Simulation summary

Zr2Ti3Al3 in F222 by DFT-r2SCAN -> average nearest-neighbor distance around Zr (CN = 12) 2.949 Å